Simulation summary

Within r²SCAN+D4, beta-MgCl2 [P-3m1, trigonal] is found to have a compression modulus of 23 GPa.
monoclinic WVGeSi3 [Cm, monoclinic] was studied in PET-MAD-S 1.6 (machine-learned potential), where its compression modulus equals 181 GPa.
cubic Cu2O [Pn-3m, cubic] was studied in DFT (r2SCAN), where its compression modulus equals 126 GPa. When it is measured, the bulk modulus is 111.96 GPa (Cu2O type, adiabatic, Hill average from single-crystal elastic constants, ultrasonic pulse).
cubic NiPd3 [Pm-3m, cubic] was studied in rev-vdW-DF2, where its compression modulus equals 186 GPa.